Simulation summary

| Formula | Symmetry | Case | Functional | Remark | Result |
|---|---|---|---|---|---|
| Ga vacancy near the SiO2 interface on both polar faces of Al0.25Ga0.75N | - | 5.8 Å into the Al0.25Ga0.75N from interface 1, the metal face, (0001), of Al0.25Ga0.75N against SiO2, site bonded to 4 N | HSE06 | one site in one model; this method missed its lab check | vertical level above valence band of Al0.25Ga0.75N (charge 0 to -1) 2.08 eV; relaxation energy after the vertical transition (charge 0 to -1) 0.57 eV; vertical level above valence band of Al0.25Ga0.75N (charge -1 to 0) 0.94 eV; relaxation energy after the vertical transition (charge -1 to 0) 0.57 eV; mass-weighted displacement ΔQ between the charge states (0/-1) 2.7 amu^½ Å |
| m-hafnium oxide | - | complex of substitutional Ta on the Hf site and substitutional S on the O site, charge 0, spin 1/2, on the O site with 3 Hf at a mean 2.08 Å, about C1 symmetry, nucleus: O with 1 Ta at 2.11 Å and 3 Hf at 2.14 to 2.25 Å, 2.11 Å from the atom with the most spin | PBEsol on HSE06 geometries | - | isotropic ¹⁷O hyperfine coupling a 0.55 MHz; axial ¹⁷O hyperfine coupling b (A∥ = a + 2b) -6.60 MHz; net spin on the atom (in its Voronoi cell) 0.061 electrons |
| InN | P63mc | B on In's site at the I1 stacking fault on (0001), charge 0 | PBEsol on r²SCAN geometries | not checked against measurements; a lower structure may be missing | segregation energy (on the site nearest the fault plane, negative if bound) -0.156 eV; segregation energy (on the site near the fault that is lowest in r2SCAN, but not in this method, negative if bound) -0.008 eV |
| HfAl | Cmcm, No. 63 | N at a vacancy of Al near Al on Hf's site | LAK + defect scattering theory | not checked against measurements; another form has nearly the same energy | residual resistivity in the dilute limit (averaged over directions) 53.4 μΩ cm per at.% |
| GaAlAs2 (P-4m2) with Cd on 6.25% of the Al sites (6.8×10²⁰ cm⁻³) | - | ordered alloy, periodic array of neutral dopants, at the undoped r2SCAN lattice, no spin-orbit coupling | HSE06 on r²SCAN geometries | not checked against measurements | energy of the conduction valley at Γ relative to the band edge (undoped host) 0.051 eV; change on doping in the energy of the conduction valley at Γ relative to the band edge -0.008 eV; energy of the conduction valley at 0.94 of the way from Γ to M relative to the band edge (undoped host) 0.254 eV; change on doping in the energy of the conduction valley at 0.94 of the way from Γ to M relative to the band edge 0.036 eV |
| alpha-calcium fluoride | - | substitutional O on the F site, net magnetization 1 μB (q = 0), 0 μB (q = -1) | HSE06 | such values missed their lab check | effective phonon energy (charge 0, along the 0/-1 configuration coordinate) 34 meV; relaxation energy (charge -1, from the geometry of charge 0) 2.03 eV; Huang Rhys factor (charge -1, from the geometry of charge 0) 48; effective phonon energy (charge -1, along the 0/-1 configuration coordinate) 38 meV; emission width at 0 K (electron capture at charge 0) 0.69 eV |
| reaction 2 Ni(tmeda)Cl2(g) + 7 Al(C2H5)3(g) → Ni2Al3(s) + 4 Al(C2H5)2Cl(g) + 2 tmeda(g) + 13 C2H4(g) + 13/2 H2(g) | - | tmeda: tetramethylethylenediamine | r²SCAN+rVV10//rev-vdW-DF2 | this method missed its lab check, putting depositions too far uphill | electronic reaction energy 7.57 eV; reaction free energy with each gas at 1 bar (200 °C) -4.94 eV; reaction free energy with each gas at 1 bar (300 °C) -7.12 eV; reaction free energy with each gas at 1 bar (400 °C) -9.29 eV |
| α-cristobalite SiO2(101) with a single-silanol surface concentration of 4.9 × 10¹⁴ cm⁻² | - | reaction Ge-O-H* + GaMe3 → Ge-O-GaMe2* + CH4 (next cycle's ligand exchange; following O-H* + GeCl4 → O-GeCl3* + HCl and then O-GeCl3* + H2O → O-GeCl2(OH)* + HCl and then O-GeCl2(OH)* + H2O → O-GeCl(OH)2* + HCl and then O-GeCl(OH)2* + H2O → O-Ge(OH)3* + HCl; the grafted Ge is bonded to one O of the surface), periodic cell with a 1.63 nm² cross section | r²SCAN+rVV10 | - | highest occupied level of the slab (after the step, with any gaseous product gone, relative to vacuum) -7.08 eV; lowest unoccupied level of the slab (after the step, with any gaseous product gone, relative to vacuum) -1.59 eV; change in the cell's outward dipole (after the step, with any gaseous product gone, from the surface before the step) 0.11 e Å |
| CH3OH* dissociation to CH2OH* and H* on the Mo(110) surface with 2.3 preadsorbed EtCp ligands per nm² | - | simulation cell of 1.75 nm² in the surface plane | r²SCAN+rVV10//rev-vdW-DF2 | not checked against measurements | reaction energy (each species adsorbed separately) -0.86 eV |
| amorphous In-Zn oxide (In:Zn = 2:1) | - | O atom (bonded to 3 In and 1 Zn; 3.54 Å from the defect) at interstitial H (charge +1; as a hydroxyl; nearest metals In at 2.6 Å, In at 2.7 Å, In at 2.7 Å, Zn at 2.8 Å and In at 2.9 Å) | r2SCAN | not checked against measurements; a learned potential made the glass; includes a lasting rearrangement of the glass; without the cell's charged background, about 0.2 eV higher per unit of positive charge; with the core hole its sign may differ | initial-state O 1s binding-energy shift (relative to its element's mean in the defect-free film) 0.30 eV; initial-state O 1s binding-energy shift (relative to the same atom without the defect) 0.04 eV |
| (Si, C)-codoped rock-salt Al0.75Sc0.25N with 2.08% of the cations replaced by Si and 2.08% of the anions by C | - | fully relaxed Al35Sc12SiCN47 supercell, one special quasi-random structure | LDA | not checked against measurements | lattice constant a 4.138 Å |
| Mo3Si (trimolybdenum silicide) | Pm-3n, No. 223 | He interstitial defect, most favorable site, He coordination: 3 Mo + 2 Si, reference state: He(g) | r2SCAN | not checked against measurements | solution energy (without zero-point energy) 5.62 eV; solution energy (with zero-point energy) 5.71 eV |
| Os-substituted 2H-MoSe2 (P63/mmc, 4.17% of Mo replaced, N_Os = 6.7×10²⁰ cm⁻³) | - | bulk layered crystal, periodic neutral dopants, undoped r2SCAN+rVV10 lattice, site symmetry mm2, no SOC | HSE06 on r²SCAN+rVV10 geometries | not checked against measurements; another form is close in energy, and other methods may prefer it; one dopant per cell can't show mixed charge states | number of free carriers per dopant in the host's bands 0.00 |
| a-In–Ga–Zn–O with cation ratio In:Ga:Zn = 3:1:1 | - | In atom (bonded to 6 O; to 5 O without the defect; 3.83 Å from the defect) at interstitial H (charge -1; as H on metal; nearest metals Zn at 1.6 Å, In at 1.9 Å, In at 3.0 Å, In at 3.4 Å and In at 3.5 Å) | r2SCAN | such values missed their lab check, which had only other elements; a learned potential made the glass; usually not the lowest form at this charge | quadrupole coupling C_Q of ¹¹⁵In -174 MHz; field-gradient asymmetry η 0.57 |
| Si(100)-(2×1) with every dimer capped by one OH and one H, the OH groups aligned on one side of the row | - | C atom (in a molecule with no bond to the surface; bonded to H and 2 N; C-N 1.32 to 1.34 Å) of intact adsorbed 1,2,4-triazole, θ = 0.85 nm⁻² | r²SCAN on r²SCAN+rVV10 geometries | the surface is metastable, as it has a lower form | Bader charge of C (ground state) 1.09 e; Bader charge of C (with the core hole, counting its charge) -0.19 e; adsorbate's gain of Bader electrons with the core hole (which overstates the charge transfer) 0.09 |
| wurtzite AlN | P63mc | B on Al's site next to Mg on Al's site, charge 0, spin 1/2, about Cs symmetry, nucleus: Al with 4 N at 1.87 to 1.90 Å, 1.9 Å from the atom with the most spin | PBEsol on HSE06 geometries | the isotropic part lacks core polarization | isotropic ²⁷Al hyperfine coupling a -21.7 MHz; axial ²⁷Al hyperfine coupling b (A∥ = a + 2b) 1.18 MHz |
| Si–O bond cleavage in Si(OH)3-OSi(OH)2F (a cluster model of SiO2) by F⁻ in aqueous solution | - | extra explicit waters: 3, etchant: 1 M, mechanism: associative | r²SCAN-D4/SMD//B3LYP-D4 | this method missed its lab check | Gibbs energy barrier at 25 °C (largest rise from the reactants or any minimum reached first) 53.2 kJ/mol; log10 of the Eyring rate per bond in s⁻¹ (25 °C, 1 mol/L of etchant) 3.5 |
| Al(CH3)2* + WBr5* → Al(CH3)2Br* + WBr4* on W(110) | - | - | optB88-vdW//rev-vdW-DF2 | the same calculation in rev-vdW-DF2 missed its lab check; the saddle is mainly another motion than the bond's breaking; a reactant or product has no intact minimum; further bonds break past the saddle | activation barrier from the separately adsorbed reactants 0.13 eV |
| low-density a-InGaZnO4 (ρ = 4.75 g/cm³) | - | O atom (neighbours Ga at 1.82 Å (which has 4 O), Zn at 1.86 Å (3 O), Zn at 1.88 Å (3 O); 3.32 Å from the defect) at an O vacancy (charge 0; the missing O was bonded to 1 In, 1 Ga and 1 Zn; nearest metals In at 1.7 Å, Ga at 1.7 Å, Zn at 2.4 Å, Ga at 3.0 Å and Zn at 3.7 Å) | LAK with a full core hole on r²SCAN geometries | such values missed their lab check; a learned potential made the glass | shift of the onset of the O K-edge absorption (relative to the same atom without the defect) -0.02 eV; shift of the centroid of the O K-edge absorption (relative to the same atom without the defect) 0.13 eV |
| Si2N2O | Cmc21 | Al on Si's site next to F on O's site, charge 0, C1 symmetry, atom: the defect's Al, with 3 N and 1 F as neighbours | r2SCAN | - | on-site force constant (stiffest axis, with all other atoms held) 33.9 eV/Å²; on-site force constant (middle axis, with all other atoms held) 31.2 eV/Å²; on-site force constant (softest axis, with all other atoms held) 15.9 eV/Å² |
| the aqueous cleavage of the Si-Si bond of SiF3-Si(SiH3)2GeH3 (a cluster model of SiGe) by HF2⁻ | - | 3 further explicit waters, etchant at 1 mol/L, associative path | LC-ωPBE-D3(BJ)/SMD//B3LYP-D4 | this method missed its lab check | Gibbs energy barrier at 25 °C (largest rise from the reactants or any minimum reached first) 53.1 kJ/mol; log10 of the Eyring rate per bond in s⁻¹ (25 °C, 1 mol/L of etchant) 3.5 |
| wurtzite GaN | P63mc | Ca on Ga's site next to S on N's site, charge 0, atom: S with 3 Ga at 2.23 Å and 1 Ca at 2.53 Å, part of the defect | PBEsol ΔSCF on r²SCAN geometries | such values missed their lab check, which had only other elements | core-level S 2p binding-energy shift (relative to S on N's site at charge +1) -0.75 eV |
| ZnO (zinc oxide) | - | complex of a Zn vacancy and substitutional Ag on the Zn site, charge +1, spin 1, about C1 symmetry, nucleus: Ag with 4 O at 1.89 to 2.25 Å, part of the defect, 4.67 Å from the atom with the most spin | HSE06 | transition-metal guests' couplings missed their lab check; the ground state is unsure | principal ¹⁰⁷Ag hyperfine value (smallest in size) 3.20 MHz; principal ¹⁰⁷Ag hyperfine value (middle in size) -11.3 MHz; principal ¹⁰⁷Ag hyperfine value (largest in size) 16.2 MHz; core-polarization part of the isotropic ¹⁰⁷Ag hyperfine coupling 0.20 MHz |
| bare, unpassivated (110) InP | - | surface In atom (bonded to 3 P, and to O of the adsorbate; 0.5 Å below the adsorbate-free surface's top heavy atom) beside intact adsorbed iPrOH, θ = 0.68 nm⁻² | PBEsol ΔSCF on r²SCAN+rVV10 geometries | its lab check passed, but had no case like this | core-level In 3d5/2 binding-energy shift (relative to the substrate's own line) 0.11 eV |
| isolated Mg adatom on Ag(100) | - | - | RPBE | the same calculation in r2SCAN+rVV10 missed its lab check on barriers | hopping diffusion barrier in the easiest direction 0.347 eV; barrier for exchange with a surface atom 0.320 eV |
| the aqueous conversion of [Fe(C4H5NO4)(H2O)3]⁺ (distorted octahedral, sextet, ligand bound by 1 amine N and 2 carboxyl O) to [Fe(C4H5NO4)(H2O)3]⁺ (octahedral, sextet, ligand bound by 1 amine N and 2 carboxyl O) | - | ligand, in any protonation state: iminodiacetate | PBE0-D3(BJ)/SMD//B3LYP-D4 with no outer waters | not checked against measurements | standard Gibbs energy change at 25 °C 0.3 kJ/mol |
| amorphous In-Ga-Zn oxide (In:Ga:Zn = 1:4:1) | - | Ga atom (neighbours O at 1.82, 1.82, 1.88 and 1.91 Å; nearest metal Ga at 2.83 Å; 2.61 Å from the defect) at interstitial H (charge +1; as a hydroxyl; nearest metals Zn at 2.4 Å, Ga at 2.6 Å, In at 2.7 Å, Ga at 2.9 Å and Ga at 3.3 Å) | LAK ΔSCF on r²SCAN geometries | not checked against measurements; a learned potential made the glass; without the cell's charged background, about 0.2 eV higher per unit of positive charge | core-level Ga 2p binding-energy shift (relative to its element's mean in the defect-free film) 0.31 eV |
| (10-14) facet of MnCl2 | - | reaction Mn(SCH3)* + Cl* → Mn vacancy + MnCl(SCH3)(g) at a top Mn atom (originally bonded to 5 Cl), lateral cell area of 1.58 nm² | HSE06-D3(BJ)//r²SCAN+rVV10 | not checked against measurements | desorption energy of the etch product 3.45 eV |
| a 6-layer stack of WSe2 in AbA CaC AbA BcB CaC AbA stacking | - | sites lettered from the bottom, anions in capitals | LDA | not checked against measurements | valence band maximum relative to the vacuum above -5.162 eV; conduction band minimum relative to the vacuum above -4.288 eV |
| interfacial N dangling bond backed by two Si and one Ga, with H added, in Si3N4 on the polar faces of GaN | - | amorphous Si3N4 on GaN(0001) (Ga face), interface no. 1, 1.4 Å from the interface into the Si3N4 | HSE06 | one site in one model; shallow levels aren't counted; a lower structure may be missing; a form with H as a separate proton is probably lower | stable charge across the gap of GaN 0.00 e |
| reaction Ru(acac)3* → Ru(acac)2* + acac* on Ru(0001) precovered with 5.7 NH per nm² | - | 1.59 nm² cell, acac: acetylacetonate | harmonic transition-state theory on RPBE//rev-vdW-DF2 | the barrier may be far too high, as the path may not begin at the reactant's lowest pose; any barrier to entering the layer is left out; DFT didn't follow the whole path; may be too fast, as any rise to the separated fragments isn't counted | log10 of the reaction probability per collision from the gas (300 °C, if the layer doesn't block it) -40.3 |
| second transition state in the aqueous cleavage of the Si-As bond of SiF3-AsH2 (a cluster model of arsenic-doped silicon) by HF | - | 3 further explicit waters, etchant at 1 mol/L, associative path; at this point: Si-O forms | B3LYP-D4/C-PCM | - | Si-As distance (bond to the leaving group) 2.410 Å; magnitude of the imaginary frequency 65 cm-1; Si-O distance (forming bond) 2.726 Å; angle between the forming bond and the bond to the leaving group 79 degrees |